DFT results

[MS2] Ge3Sn8C in P3m1, ε_biax = +3% in the (0001) plane, all other strains zero: N(E) within ~0.4 eV of E_F = 0.173 states/eV per atom
[r²SCAN] Mo2VTiN2 in Amm2: volume per atom = 12 Å3/atom
[r2SCAN+rVV10] Zn4CoNb5 in P4/mmm: N(E) within ~0.2 eV of E_F = 0.600 states/eV per atom, spin polarization P close to the Fermi level = -6.89 %, highest spin magnetic moment among all atomic sites = 1.455 μ_B
[PBEsol] Al2Ga3N4P in Cm: volume per atom = 12 Å3/atom
[PBEsol+DMFT] L12 Pt3Fe in Pm-3m, pressure: 7.5 GPa (remark: not the ground state): largest long-lived d-shell local moment in the paramagnetic state = 2.873 μ_B, maximum instantaneous local moment of a d shell = 3.021 μ_B
[MACE-MPA-0+D3(BJ) (machine-learned potential)] ScAl6GaN8 in P3m1, +3.6% uniaxial strain along [0001], other dimensions held: energy relative to the unstrained structure = 13.29 meV atom⁻¹, uniaxial normal stress (compression negative) = 10.85 GPa
[LDA] Pd2Ba2TeSeO12 in C2, fixed Ca2Pd2TeSeO12 cell: electron effective mass = 1.52 m₀
[EAM (force field)] Zr9Pd11 in I4/m, at 4 GPa: volume per atom = 19 Å3/atom
[PBEsol] W3CrTa4N4 in I4mm, +3% (001) biaxial strain: calculated bandgap energy = 0.0 eV
[WC] MgSc2CSn in P4/mmm: volume per atom = 18 Å3/atom
[r²SCAN] InCu4Li in F-43m: mass density = 7.483 g cm⁻³, average nearest-neighbor distance = 2.589 Å, a = 6.936 Å, average Li-site bond length (16 nearest neighbors) = 2.907 Å
[rVV10+SOC] SnCuNi4 in C2/m: N(E) within ~0.2 eV of E_F = 0.809 states/eV per atom
[PET-OMat-S (machine-learned potential)] UBC in Cmcm, +2.4% (001) biaxial strain: energy relative to the unstrained structure = 16.52 meV atom⁻¹, average in-plane normal stress (+ tensile, − compressive) = 9.181 GPa
[PBEsol] GaAlIn2Se4 in P1, +1.6% (010) biaxial strain: electron effective mass = 0.18 m₀
[PET-OMat-S (machine-learned potential)] Al2Ge2Te7 in C2/m: Voigt–Reuss–Hill shear modulus = 5.64 GPa, Young's modulus (Voigt–Reuss–Hill average) = 15.44 GPa, Poisson's ratio ν_H in the Hill approximation = 0.369, isotropic aggregate V_P = 2.306 km s⁻¹, shear sound speed (polycrystalline) = 1.052 km s⁻¹, Debye characteristic temperature from elastic data = 110.8 K
[PBEsol] TaAg8 in I4/mmm, at 6 GPa: N(E) within ~0.2 eV of E_F = 0.385 states/eV per atom
[r2SCAN+D3(BJ)] Ti4K2O9 in C2/m, pressure: 8 GPa: volume per atom = 12 Å3/atom
[LDA] Zr5Au3 in P4/mmm: N(E) within ~0.2 eV of E_F = 0.767 states/eV per atom
[r²SCAN] VTiZrN3 in P3m1: N(E) within ~0.2 eV of E_F = 0.510 states/eV per atom
[mBJ+SOC] MoSnNa2N4 in I-4: calculated bandgap energy = 2.3 eV
[r²SCAN] Ni2CuSn in P4/mmm: E_form = -0.1 eV atom⁻¹
[r²SCAN] Ni5Ge in C2/m, +2% (100) biaxial strain: a = 7.648 Å, unit-cell parameter b = 3.630 Å, c = 5.054 Å, mass density = 9.087 g cm⁻³, average nearest-neighbor distance = 2.428 Å, shortest Ni–neighbor distance in the first coordination shell = 2.418 Å
[r²SCAN] LiNbO3-type SnZnO3 in R3c, ε_biax = +1.5% in the (11-20) plane, all other strains zero: calculated minimum direct band gap = 1.725 eV [measured: unstrained SnZnO3 (R3c): band gap 3.4 eV]
[rVV10] CSe2 in P42/mnm, at 6 GPa: volume per atom = 22 Å3/atom
[r²SCAN] Pd2TeSeS2 in P1, ε_biax = +1% in the (001) plane, all other strains zero: energy relative to the unstrained structure = 2.427 meV atom⁻¹, average in-plane normal stress (+ tensile, − compressive) = 1.719 GPa
[PBEsol] Mg3Cd4S2Se5 in R3m, +1.2% (11-20) biaxial strain: energy relative to the unstrained structure = 2.206 meV atom⁻¹, average in-plane normal stress (+ tensile, − compressive) = 1.540 GPa
[PBEsol] zinc blende GaN in F-43m: one-third of the trace of the high-frequency dielectric tensor = 5.976, n_∞ (orientational average) = 2.445, optical birefringence (extraordinary minus ordinary) = 0.000 [measured: electronic permittivity 5.35 (zinc blende, single crystal, 300 K), refractive index 2.34 (zincblende, low-frequency value)]
[r²SCAN] FeRb3H6 in Fm-3m: net magnetization = 0.1 μB per atom
[RPA@r2SCAN] Nb3Au2 in I4/mmm: E_form = -0.2 eV atom⁻¹
[HSEsol] Mo4Ti3 in I4/mmm, +0.8% (001) biaxial strain: N(E) within ~0.2 eV of E_F = 0.734 states/eV per atom, energy relative to the unstrained structure = 2.213 meV atom⁻¹, average in-plane normal stress (+ tensile, − compressive) = 2.783 GPa
[r²SCAN] PtPdB in P2/m, +1.5% (001) biaxial strain: longest B bond length in the first coordination shell = 2.182 Å, lattice strain perpendicular to the (001) planes = -2.170 %
[mBJ] CsRbI2O6 in Pm: strong-absorption edge at α = 10 × 10⁴ cm⁻¹ = 4.635 eV, optical reflectivity at a wavelength of 589 nm = 7.834 %, real part of the complex refractive index at 589 nm = 1.777, imaginary refractive index (589 nm) = 0.000, real part of the complex refractive index at 193 nm = 1.740, imaginary refractive index (193 nm) = 0.546